First-principles data

monoclinic Al₆AsP₂Sb₃ (space group Cm, monoclinic), substitutional tin on the arsenic site (SnAs), 1 out of 4
functional: GGA-PBE
remark: doubtful
substitutional energy: 1.54 eV